First-principles data

Crystal; Case; Method; Remark; Result
amorphous In-Ga-Zn oxide (In:Ga:Zn = 1:3:6); "O atom (bonded to 1 In, 1 Ga and 1 Zn; to 1 In, 1 Ga and 2 Zn without the defect; 2.67 Å from the defect) at an O vacancy holding one H (charge -1; as H on metal; the missing O was bonded to 1 In, 1 Ga and 2 Zn; nearest metals Zn at 1.6 Å, Zn at 1.8 Å, Ga at 2.2 Å, In at 2.3 Å and Zn at 2.6 Å)"; r²SCAN; "such values missed their lab check; a learned potential made the glass; it may ionize in a larger cell; metals trap two of the electrons, and in HSE06 such forms are almost never as stable as charge +1"; "electric quadrupole coupling constant C_Q of the O-17 nucleus -5.47 MHz; EFG tensor asymmetry 0.75"
amorphous indium gallium oxide with an atomic In:Ga ratio of 1:1; "O atom (bonded to 2 In and 1 Ga; 2.29 Å from the defect) at an O vacancy holding two H (charge +2; as one H on metal and a hydroxyl; the missing O was bonded to 3 Ga; nearest metals Ga at 1.9 Å, Ga at 2.0 Å, Ga at 2.4 Å, In at 3.3 Å and Ga at 3.3 Å)"; HSE06 on r²SCAN geometries; "such values missed their lab check; a learned potential made the glass"; electric quadrupole coupling constant C_Q of the O-17 nucleus -3.77 MHz
amorphous In-Zn oxide (In:Zn = 1:1); "O atom (bonded to 2 In and 2 Zn; 2.79 Å from the defect) at interstitial H (charge -1; as H on metal; nearest metals Zn at 1.7 Å, Zn at 1.7 Å, Zn at 2.1 Å, In at 3.4 Å and Zn at 3.5 Å)"; HSE06 on r²SCAN geometries; "such values missed their lab check; a learned potential made the glass; usually not the lowest form at this charge; includes a lasting rearrangement of the glass"; electric quadrupole coupling constant C_Q of the O-17 nucleus 3.51 MHz
In-Ga-Zn oxide (amorphous, 2:3:1 metal atomic ratio); "O atom (bonded to 1 In and 2 Ga; 3.16 Å from the defect) at an O vacancy holding two H (charge 0; as two H on metals; the missing O was bonded to 1 In, 2 Ga and 1 Zn; nearest metals Ga at 2.0 Å, Ga at 2.2 Å, In at 2.3 Å, Zn at 2.8 Å and Ga at 3.4 Å)"; LAK on r²SCAN geometries; "such values missed their lab check; a learned potential made the glass"; electric quadrupole coupling constant C_Q of the O-17 nucleus 4.60 MHz
In-Ga-Zn oxide (amorphous, 4:2:3 metal atomic ratio); "O atom (bonded to 2 In and 1 Ga; 2.55 Å from the defect) at an O vacancy holding one H (charge -1; as H on metal; the missing O was bonded to 2 In and 1 Ga; nearest metals In at 1.8 Å, In at 1.8 Å, Ga at 2.1 Å, In at 3.1 Å and Ga at 3.2 Å)"; LAK on r²SCAN geometries; "such values missed their lab check; a learned potential made the glass; it may ionize in a larger cell; metals trap two of the electrons, and in HSE06 such forms are almost never as stable as charge +1"; electric quadrupole coupling constant C_Q of the O-17 nucleus 3.76 MHz
amorphous indium zinc oxide with an atomic In:Zn ratio of 1:2; "O atom (bonded to 1 In and 3 Zn; 3.29 Å from the defect) at an O vacancy with one H 2.9 Å away (charge -1; as H on metal; the missing O was bonded to 4 Zn; the metals nearest to the vacant site are Zn at 1.5 Å, Zn at 1.6 Å, Zn at 1.8 Å, Zn at 2.3 Å and Zn at 3.2 Å)"; r²SCAN; "such values missed their lab check; a learned potential made the glass; it may ionize in a larger cell; metals trap two of the electrons, and in HSE06 such forms are almost never as stable as charge +1"; "electric quadrupole coupling constant C_Q of the O-17 nucleus 3.23 MHz; EFG tensor asymmetry 0.65"
amorphous indium zinc oxide with an atomic In:Zn ratio of 5:1; "O atom (bonded to 4 In; 3.71 Å from the defect) at interstitial H (charge -1; as H on metal; nearest metals In at 1.8 Å, In at 2.3 Å, In at 2.4 Å, In at 3.6 Å and In at 3.7 Å)"; LAK on r²SCAN geometries; "such values missed their lab check; a learned potential made the glass; usually not the lowest form at this charge; includes a lasting rearrangement of the glass"; electric quadrupole coupling constant C_Q of the O-17 nucleus 2.38 MHz
amorphous indium gallium oxide with an atomic In:Ga ratio of 1:2; "O atom (bonded to 1 In and 3 Ga; 3.62 Å from the defect) at an O vacancy holding one H (charge -1; as H on metal; the missing O was bonded to 2 Ga; nearest metals Ga at 1.4 Å, Ga at 1.7 Å, Ga at 2.6 Å, In at 2.9 Å and In at 3.5 Å)"; HSE06 on r²SCAN geometries; "such values missed their lab check; a learned potential made the glass; metals trap two of the electrons, and in HSE06 such forms are almost never as stable as charge +1"; electric quadrupole coupling constant C_Q of the O-17 nucleus 2.34 MHz
amorphous gallium zinc oxide with an atomic Ga:Zn ratio of 1:1; "O atom (bonded to 4 Zn; 3.21 Å from the defect) at an O vacancy (charge 0; the missing O was bonded to 1 Ga and 3 Zn; nearest metals Zn at 1.6 Å, Ga at 1.6 Å, Zn at 1.8 Å, Ga at 3.0 Å and Zn at 3.0 Å)"; r²SCAN; "such values missed their lab check; a learned potential made the glass"; "electric quadrupole coupling constant C_Q of the O-17 nucleus -2.25 MHz; EFG tensor asymmetry 0.59"
amorphous indium gallium oxide with an atomic In:Ga ratio of 2:1; "O atom (bonded to 3 In and 1 Ga; 2.61 Å from the defect) at interstitial H (charge -1; as a hydroxyl; nearest metals Ga at 2.5 Å, In at 2.5 Å, In at 2.9 Å, In at 2.9 Å and Ga at 2.9 Å)"; HSE06 on r²SCAN geometries; "such values missed their lab check; a learned potential made the glass; metals trap two of the electrons, and in HSE06 such forms are almost never as stable as charge +1; includes a lasting rearrangement of the glass"; electric quadrupole coupling constant C_Q of the O-17 nucleus -2.21 MHz
amorphous gallium zinc oxide with an atomic Ga:Zn ratio of 2:1; "O atom (neighbours Ga at 1.83 Å (which has 4 O), Ga at 1.87 Å (4 O), Zn at 1.94 Å (3 O); 2.61 Å from the defect) at interstitial H (charge -1; as H on metal; nearest metals Zn at 1.6 Å, Zn at 1.7 Å, Zn at 2.8 Å, Ga at 3.0 Å and Zn at 3.1 Å)"; r²SCAN; "such values missed their lab check; a learned potential made the glass; usually not the lowest form at this charge"; "electric quadrupole coupling constant C_Q of the O-17 nucleus 5.21 MHz; EFG tensor asymmetry 0.21"
amorphous gallium zinc oxide with an atomic Ga:Zn ratio of 1:5; "O atom (neighbours Zn at 1.92 Å (which has 4 O), Zn at 1.95 Å (4 O), Zn at 2.05 Å (3 O), Zn at 2.05 Å (4 O); 3.59 Å from the defect) at an O vacancy holding one H (charge -1; as H on metal; the missing O was bonded to 4 Zn; nearest metals Zn at 1.9 Å, Zn at 2.0 Å, Zn at 2.1 Å, Zn at 2.2 Å and Zn at 3.4 Å)"; LAK on r²SCAN geometries; "such values missed their lab check; a learned potential made the glass; it may ionize in a larger cell; metals trap two of the electrons, and in HSE06 such forms are almost never as stable as charge +1"; "electric quadrupole coupling constant C_Q of the O-17 nucleus -2.56 MHz; EFG tensor asymmetry 0.56"
a-InGaZnO4 model prepared by cooling at 270 K/ps; "O atom (bonded to 2 Ga and 1 Zn; 3.71 Å from the defect) at an O vacancy with one H 2.1 Å away (charge -1; as H on metal; the missing O was bonded to 1 Ga and 3 Zn; the metals nearest to the vacant site are Ga at 1.7 Å, Zn at 1.8 Å, Zn at 2.0 Å, Zn at 2.6 Å and Zn at 2.7 Å)"; LAK on r²SCAN geometries; "such values missed their lab check; a learned potential made the glass; it may ionize in a larger cell; metals trap two of the electrons, and in HSE06 such forms are almost never as stable as charge +1; includes a lasting rearrangement of the glass"; electric quadrupole coupling constant C_Q of the O-17 nucleus 3.36 MHz
amorphous indium gallium oxide with an atomic In:Ga ratio of 1:5; "O atom (bonded to 3 Ga; 1.75 Å from the defect) at an O vacancy holding two H (charge +2; as one H on metal and a hydroxyl; the missing O was bonded to 3 Ga; nearest metals Ga at 1.9 Å, Ga at 2.2 Å, Ga at 2.3 Å, In at 3.5 Å and Ga at 3.7 Å)"; HSE06 on r²SCAN geometries; "such values missed their lab check; a learned potential made the glass"; electric quadrupole coupling constant C_Q of the O-17 nucleus 5.70 MHz
amorphous gallium zinc oxide with an atomic Ga:Zn ratio of 1:2; "O atom (bonded to 4 Zn; 3.34 Å from the defect) at interstitial H (charge +1; as a hydroxyl; nearest metals Zn at 2.3 Å, Zn at 2.4 Å, Ga at 2.6 Å, Zn at 2.7 Å and Zn at 3.1 Å)"; HSE06 on r²SCAN geometries; "such values missed their lab check; a learned potential made the glass; includes a lasting rearrangement of the glass; the sign means little, as η is near 1"; electric quadrupole coupling constant C_Q of the O-17 nucleus -1.72 MHz
In-Ga-Zn oxide (amorphous, 3:1:1 metal atomic ratio); "O atom (bonded to 1 In and 2 Ga; 3.97 Å from the defect) at an O vacancy (charge 0; the missing O was bonded to 1 In and 2 Ga; nearest metals In at 1.4 Å, Ga at 1.8 Å, Ga at 2.3 Å, In at 3.5 Å and In at 3.5 Å)"; r²SCAN; "such values missed their lab check; a learned potential made the glass; it may ionize in a larger cell"; "electric quadrupole coupling constant C_Q of the O-17 nucleus 4.10 MHz; EFG tensor asymmetry 0.71"
amorphous In-Ga-Zn oxide (In:Ga:Zn = 2:1:3); "O atom (bonded to 3 In and 1 Zn; 3.14 Å from the defect) at an O vacancy (charge 0; the missing O was bonded to 3 In; nearest metals In at 1.9 Å, In at 2.0 Å, In at 2.6 Å, Ga at 2.7 Å and Ga at 3.2 Å)"; LAK on r²SCAN geometries; "such values missed their lab check; a learned potential made the glass"; electric quadrupole coupling constant C_Q of the O-17 nucleus 2.07 MHz
In-Ga-Zn oxide (amorphous, 2:1:2 metal atomic ratio); "O atom (bonded to 2 In, 1 Ga and 1 Zn; 3.94 Å from the defect) at interstitial H (charge -1; as H on metal; nearest metals In at 1.8 Å, Zn at 1.9 Å, Ga at 2.7 Å, Zn at 2.8 Å and In at 3.6 Å)"; HSE06 on r²SCAN geometries; "such values missed their lab check; a learned potential made the glass; usually not the lowest form at this charge; includes a lasting rearrangement of the glass"; electric quadrupole coupling constant C_Q of the O-17 nucleus 2.78 MHz
amorphous Ga2O3; "O atom (neighbours Ga at 1.87 Å (which has 4 O), Ga at 1.87 Å (4 O), Ga at 2.10 Å (4 O); 2.22 Å from the defect) at an O vacancy holding one H (charge -1; as H on metal; the missing O was bonded to 3 Ga; nearest metals Ga at 2.0 Å, Ga at 2.0 Å, Ga at 2.6 Å, Ga at 2.7 Å and Ga at 3.0 Å)"; LAK on r²SCAN geometries; "such values missed their lab check; a learned potential made the glass; metals trap two of the electrons; the sign means little, as η is near 1"; "electric quadrupole coupling constant C_Q of the O-17 nucleus 5.10 MHz; EFG tensor asymmetry 0.99"
In-Ga-Zn oxide (amorphous, 3:2:1 metal atomic ratio); "O atom (bonded to 2 In and 1 Ga; 3.27 Å from the defect) at an O vacancy (charge 0; the missing O was bonded to 2 In, 1 Ga and 1 Zn; nearest metals Zn at 1.5 Å, Ga at 1.7 Å, In at 2.2 Å, In at 2.7 Å and In at 3.2 Å)"; r²SCAN; "such values missed their lab check; a learned potential made the glass"; "electric quadrupole coupling constant C_Q of the O-17 nucleus 3.89 MHz; EFG tensor asymmetry 0.49"
amorphous In-Ga-Zn oxide (In:Ga:Zn = 1:1:2); "O atom (bonded to 3 In and 1 Zn; 2.87 Å from the defect) at interstitial H (charge +1; as a hydroxyl; nearest metals Zn at 2.4 Å, In at 2.6 Å, In at 2.7 Å, Zn at 2.9 Å and Zn at 3.0 Å)"; HSE06 on r²SCAN geometries; "such values missed their lab check; a learned potential made the glass"; electric quadrupole coupling constant C_Q of the O-17 nucleus -2.39 MHz
amorphous gallium zinc oxide with an atomic Ga:Zn ratio of 5:1; "O atom (bonded to 3 Ga; 3.42 Å from the defect) at an O vacancy (charge +2; the missing O was bonded to 3 Ga; nearest metals Ga at 1.6 Å, Ga at 2.2 Å, Ga at 2.6 Å, Ga at 3.3 Å and Ga at 3.4 Å)"; r²SCAN; "such values missed their lab check; a learned potential made the glass; includes a lasting rearrangement of the glass; the sign means little, as η is near 1"; "electric quadrupole coupling constant C_Q of the O-17 nucleus 4.57 MHz; EFG tensor asymmetry 0.93"
amorphous In-Ga-Zn oxide (In:Ga:Zn = 10:1:1); "O atom (bonded to 2 In and 1 Ga; 3.24 Å from the defect) at an O vacancy (charge +2; the missing O was bonded to 2 In and 1 Zn; nearest metals Zn at 1.9 Å, In at 2.2 Å, In at 2.3 Å, In at 3.2 Å and In at 3.5 Å)"; HSE06 on r²SCAN geometries; "such values missed their lab check; a learned potential made the glass"; electric quadrupole coupling constant C_Q of the O-17 nucleus 5.04 MHz
In-Ga-Zn oxide (amorphous, 4:1:1 metal atomic ratio); "O atom (bonded to 2 In and 1 Zn; to 3 In and 1 Zn without the defect; 3.88 Å from the defect) at interstitial H (charge -1; as a hydroxyl; nearest metals Zn at 2.4 Å, In at 2.6 Å, In at 2.7 Å, In at 3.0 Å and In at 3.3 Å)"; LAK on r²SCAN geometries; "such values missed their lab check; a learned potential made the glass; metals trap two of the electrons, and in HSE06 such forms are almost never as stable as charge +1; includes a lasting rearrangement of the glass; the sign means little, as η is near 1"; electric quadrupole coupling constant C_Q of the O-17 nucleus -4.03 MHz
amorphous indium gallium oxide with an atomic In:Ga ratio of 3:1; O atom (bonded to 3 In and 1 Ga at 1.87 to 2.38 Å), defect-free, melt-quenched sample 5; HSE06 on r²SCAN geometries; "such values missed their lab check; a learned potential made the glass"; electric quadrupole coupling constant C_Q of the O-17 nucleus 2.65 MHz
In-Ga-Zn oxide (amorphous, 1:1:4 metal atomic ratio); "O atom (neighbours Zn at 1.88 Å (which has 3 O), Zn at 1.99 Å (4 O), In at 2.22 Å (5 O), In at 2.39 Å (6 O); 2.98 Å from the defect) at an O vacancy (charge +2; the missing O was bonded to 1 Ga and 2 Zn; nearest metals Zn at 2.1 Å, Zn at 2.3 Å, Ga at 2.9 Å, Zn at 3.1 Å and Zn at 3.2 Å)"; HSE06 on r²SCAN geometries; "such values missed their lab check; a learned potential made the glass"; "electric quadrupole coupling constant C_Q of the O-17 nucleus 1.69 MHz; EFG tensor asymmetry 0.73"
In-Ga-Zn oxide (amorphous, 1:3:2 metal atomic ratio); "O atom (bonded to 2 Ga and 1 Zn; 2.81 Å from the defect) at interstitial H (charge +1; as a hydroxyl; nearest metals Zn at 2.4 Å, In at 2.5 Å, Zn at 2.6 Å, Ga at 2.8 Å and Zn at 3.5 Å)"; r²SCAN; "such values missed their lab check; a learned potential made the glass"; "electric quadrupole coupling constant C_Q of the O-17 nucleus 5.50 MHz; EFG tensor asymmetry 0.05"
In-Ga-Zn oxide (amorphous, 5:1:6 metal atomic ratio); "O atom (bonded to 1 Ga and 2 Zn; 3.67 Å from the defect) at interstitial H (charge +1; as a hydroxyl; nearest metals Zn at 2.4 Å, Ga at 2.5 Å, In at 2.7 Å, In at 2.7 Å and In at 3.0 Å)"; r²SCAN; "such values missed their lab check; a learned potential made the glass; includes a lasting rearrangement of the glass"; "electric quadrupole coupling constant C_Q of the O-17 nucleus 3.56 MHz; EFG tensor asymmetry 0.67"
amorphous indium zinc oxide with an atomic In:Zn ratio of 1:5; "O atom (bonded to 2 In and 2 Zn; 2.90 Å from the defect) at an O vacancy holding one H (charge -1; as H on metal; the missing O was bonded to 4 Zn; nearest metals Zn at 1.9 Å, Zn at 1.9 Å, Zn at 2.0 Å, Zn at 2.5 Å and In at 3.0 Å)"; HSE06 on r²SCAN geometries; "such values missed their lab check; a learned potential made the glass; it may ionize in a larger cell; metals trap two of the electrons, and in HSE06 such forms are almost never as stable as charge +1; the sign means little, as η is near 1"; electric quadrupole coupling constant C_Q of the O-17 nucleus 2.34 MHz
In-Ga-Zn oxide (amorphous, 5:1:3 metal atomic ratio); O atom (bonded to 3 In and 1 Zn at 2.04 to 2.21 Å), defect-free, melt-quenched sample 6; r²SCAN; "such values missed their lab check; a learned potential made the glass"; "electric quadrupole coupling constant C_Q of the O-17 nucleus 1.86 MHz; EFG tensor asymmetry 0.39"
In-Ga-Zn oxide (amorphous, 1:2:1 metal atomic ratio); O atom (bonded to 2 In and 2 Ga at 1.89 to 2.34 Å), defect-free, melt-quenched sample 6; r²SCAN; "such values missed their lab check; a learned potential made the glass"; "electric quadrupole coupling constant C_Q of the O-17 nucleus -2.75 MHz; EFG tensor asymmetry 0.55"
In-Ga-Zn oxide (amorphous, 3:1:2 metal atomic ratio); "O atom (bonded to 2 In and 1 Zn; 2.55 Å from the defect) at an O vacancy (charge +2; the missing O was bonded to 2 In and 1 Zn; nearest metals Zn at 2.2 Å, In at 2.3 Å, In at 2.4 Å, Zn at 2.7 Å and In at 3.0 Å)"; HSE06 on r²SCAN geometries; "such values missed their lab check; a learned potential made the glass; includes a lasting rearrangement of the glass"; electric quadrupole coupling constant C_Q of the O-17 nucleus 5.69 MHz